{"compound": "NiFe", "space_group": "Fmmm", "system": "-1% uniaxial strain along [100]", "method": "GGA-PBEsol", "longest distance from Fe to its first shell of neighbours [Å]": 2.645, "mean transverse strain [%]": 0.312}